Calculated properties

At the r²SCAN+rVV10 level, a w-GaN(0001) parallel-plate capacitor (WSi₂(110) plates, shorted, V = 0) (8 cation planes thick, tetragonal WSi2 strained to fit the film, abrupt single-domain model, at the interface that the polarization points away from) (remark: not checked against measurements; the electrode is strained by up to 6.1%; an electrode reconstructed) shows a density of atomic contacts across the interface between film-side N and electrode-side Si of 6.3 per nm², a minimum N(film)–Si(electrode) interatomic distance d_min of 1.78 angstrom, a mean interfacial bond length between film N and electrode Si of 1.81 angstrom, a density of atomic contacts across the interface between film-side N and electrode-side W of 5.1 per nm², a minimum N(film)–W(electrode) interatomic distance d_min of 2.29 angstrom and a mean interfacial bond length between film N and electrode W of 2.30 angstrom. At the r²SCAN+rVV10 level, a hexagonal wurtzite AlN(0001) slab between the Si-terminated (111) surfaces of two NiSi₂ electrodes shorted together (8 cation planes thick, fluorite-type NiSi2 strained to fit the film, abrupt single-domain model, at the interface that the polarization points away from) (remark: not checked against measurements; the electrode is strained by up to 5.8%; an electrode reconstructed) shows a density of atomic contacts across the interface between film-side N and electrode-side Si of 9.0 per nm², a minimum N(film)–Si(electrode) interatomic distance d_min of 1.84 angstrom, a mean interfacial bond length between film N and electrode Si of 1.85 angstrom, a density of atomic contacts across the interface between film-side N and electrode-side Ni of 3.0 per nm², a minimum N(film)–Ni(electrode) interatomic distance d_min of 1.99 angstrom and a mean interfacial bond length between film N and electrode Ni of 1.99 angstrom. At the r²SCAN+rVV10 level, a shorted capacitor of wurtzite GaN (0001) between MoSi2(110) electrodes (8 cation planes thick, tetragonal MoSi2 strained to fit the film, single domain, at the interface that the polarization points away from) (remark: not checked against measurements; the electrode is strained by up to 5.8%; an electrode reconstructed; an interface reacted) shows a density of atomic contacts across the interface between film-side N and electrode-side Si of 6.3 per nm², a minimum N(film)–Si(electrode) interatomic distance d_min of 1.79 angstrom, a mean interfacial bond length between film N and electrode Si of 1.81 angstrom, a density of atomic contacts across the interface between film-side N and electrode-side Mo of 5.1 per nm², a minimum N(film)–Mo(electrode) interatomic distance d_min of 2.32 angstrom and a mean interfacial bond length between film N and electrode Mo of 2.34 angstrom.